DFT results

formula  symmetry  method  remark  result
hexagonal CuPtBa  P-6m2, No. 187  DFT (LDA)  -  formation energy -0.41 eV per atom
monoclinic YLuO4  Cm, No. 8  HSE06+BSE  doubtful  binding energy of the lowest direct exciton 1.730 eV; energy of the lowest bright exciton 4.119 eV; refractive index at 589 nm with excitons 2.046